compound  symmetry  system  method  remark  result
K2S4SrZn2  No. 12  -  DFT-PBEsol  -  volume 24.8 Å³/atom
TiMo  Pmmn  (100) surface, 4.4 Å film  HISS  -  density of states within about 0.2 eV of the Fermi level 0.818 states/eV per atom
Hf5In2 (100)  No. 12  18.9 Å thick film  DFT-PBEsol  -  density of states within about 0.2 eV of the Fermi level 1.009 states/eV per atom
Al2Bi2O7Sr  No. 155  Ge_Al, 1 out of 8  hybrid DFT (HSE06)  -  calculated widest gap near the Fermi level 3.671 eV; net spin moment of the cell 1 μB; largest spin moment on one atom 0.096 μB
S4SnV (110)  No. 74  4.9 Å thick film  DFT (LDA)  -  density of states within about 0.2 eV of the Fermi level 0.264 states/eV per atom; largest spin moment on one atom 0.001 μB
In6S2Se3Te  No. 8  nanosheet, thickness 1 layer  DFT (r2SCAN)  doubtful  electron affinity 4.10 eV
ordered AlAs0.6Sb0.4 (010)  No. 44  10.4 Å thick film  hybrid DFT (HSE06)  -  mean distance to the nearest neighbour 2.490 Å; distance between the film's outermost nuclei 8.778 Å; shortest distance between two atoms 2.425 Å
MoWTe4  Pmn21  -  OFR2  -  density of states within about 0.4 eV of the Fermi level 0.287 states/eV per atom
ordered CdSe0.2Te0.8 (100)  No. 119  4.5 Å thick film  PBEsol+D3  doubtful: it includes the strain energy of another functional's geometry  surface energy 0.39 J/m2
AuFe2Pd8  No. 12  -  DFT (r2SCAN)  -  formation energy -0.15 eV/atom
Mg2PtSr (001)  No. 63  16.2 Å thick film  hybrid DFT (HSE06)  -  work function 3.15 eV
Ti3S  Cmcm  P substituting for S, 1 in 6  hybrid DFT (HSE06)  -  substitution energy -0.17 eV
Ni2Si3Ti3  No. 63  neutral V_Ti (15-fold site), 48-atom supercell, elemental reference states  hybrid DFT (HSE06)  doubtful: it includes the strain energy of another functional's geometry  formation energy 3.70 eV
Ru3Ta (0001)  No. 166  21.9 Å thick film  r²SCAN+SOC  -  surface energy 2.40 J/m2
ordered Mg0.5Hg0.25Zn0.25Se (100)  No. 121  5.9 Å thick film  HSEsol  -  ionization potential 6.31 eV
Fe6Ga6Y  No. 71  neutral Fe_Ga (site 2 of 3), 26-atom supercell  DFT-PBEsol  -  density of states within about 0.4 eV of the Fermi level 0.635 states/eV per atom; spin polarisation near the Fermi level -25.88 %; net spin moment of the cell 23.66 μB; largest spin moment on one atom 2.644 μB
Co2AlSi2  P-3m1  Re substituting for Co, 1 in 12  r²SCAN+SOC  -  density of states within about 0.4 eV of the Fermi level 0.386 states/eV per atom
IrNi2Sc4Zn  No. 166  neutral Zn_Ir, 32-atom supercell, elemental reference states  DFT-PBEsol  -  formation energy 1.61 eV
LaRh9Sc2  No. 12  -  DFT (r2SCAN)  -  density of states within about 0.4 eV of the Fermi level 0.946 states/eV per atom
Cs2Cu3F12Hf  No. 166  neutral Cu_i, 36-atom supercell  DFT-PBEsol  not the ground state  net spin moment of the cell 5 μB; largest spin moment on one atom 0.656 μB
ordered Rb0.5K2.5As  No. 156  -  hybrid DFT (HSE06)  -  calculated widest gap near the Fermi level 0.625 eV; calculated gap between filled and empty levels 0.625 eV
AlO4VZn  No. 74  -  DFT-PBEsol  -  density of states within about 0.4 eV of the Fermi level 0.344 states/eV per atom; spin polarisation near the Fermi level 98.14 %; largest spin moment on one atom 1.570 μB
Cu2CdSiSSe3  Cm  (010) surface, 8.0 Å film  hybrid DFT (HSE06)  -  ionization potential 6.25 eV
ordered In0.6Ga0.4As0.8Sb0.2 (11-20)  No. 160  4.2 Å thick film  MS0  -  ionization potential 5.23 eV